Simulation summary

* MgZn$_2$CdTe$_2$Se$_2$ (space group Pm, monoclinic): GGA-PBEsol conduction-band effective mass 0.10 mₑ
* NaLi2As (space group R3m): r²SCAN conduction-band effective mass 0.18 mₑ
* In$_4$Se$_3$S (space group R3m, rhombohedral): optB86b-vdW conduction-band effective mass 0.09 mₑ
* AgCuAl$_2$Se$_4$ (space group I-42m, tetragonal): GGA-PBEsol conduction-band effective mass 0.10 mₑ
* Mg$_2$HgTe$_3$ (space group Cc, monoclinic): r²SCAN conduction-band effective mass 0.17 mₑ
* CaPb$_4$Se$_5$ (space group I4/m, tetragonal): r²SCAN conduction-band effective mass 0.24 mₑ
* AuInS$_2$ (space group R-3m, rhombohedral): mTASK conduction-band effective mass 0.24 mₑ
* Mg$_2$CuAlSe$_4$ (space group I-42m, tetragonal): r²SCAN conduction-band effective mass 0.18 mₑ
* W3S5Se (space group P3m1): HSE06+D3(BJ) (remark: doubtful) conduction-band effective mass 0.48 mₑ
* LaAlCO (space group P6$_3$mc, hexagonal): GGA-PBEsol conduction-band effective mass 0.52 mₑ
* Sr2P2O7 (space group C2/m): r²SCAN conduction-band effective mass 0.51 mₑ
* Sr$_2$Ge$_4$Te$_5$S (space group C2/m, monoclinic): r²SCAN+rVV10 (remark: doubtful) conduction-band effective mass 0.13 mₑ
* KLuRuH$_6$ (space group F-43m, cubic): r²SCAN+D3(BJ)-ATM conduction-band effective mass 0.70 mₑ
* AgPO3 (space group C2/m): r²SCAN conduction-band effective mass 0.44 mₑ
* Sc$_2$InAlN$_4$ (space group Cmmm, orthorhombic): LDA (remark: doubtful) conduction-band effective mass 0.26 mₑ
* BeMn$_3$Se$_4$ (space group Cm, monoclinic): HSEsol conduction-band effective mass 0.32 mₑ
* La$_2$Al$_2$SeS$_3$ (space group Pm, monoclinic): r²SCAN conduction-band effective mass 0.45 mₑ
* Li$_2$CuAs (space group F-43m, cubic): r²SCAN+D4 conduction-band effective mass 0.13 mₑ
* Mg2LaNbO6 (space group I4/m): r²SCAN+rVV10 conduction-band effective mass 0.36 mₑ
* Li4HfS4 (space group I-42m): GGA-PBEsol conduction-band effective mass 0.69 mₑ
* Lu2Ge2O7 (space group C2/m): HISS conduction-band effective mass 0.42 mₑ
* Cu2InAlO4 (space group P2/m): r²SCAN conduction-band effective mass 0.58 mₑ
* Ca$_4$GeSe$_5$ (space group I4, tetragonal): AM05 (remark: doubtful) conduction-band effective mass 0.42 mₑ
* Ti$_2$Rh$_2$BiAs (space group P-4m2, tetragonal): MGGAC (remark: doubtful) conduction-band effective mass 0.71 mₑ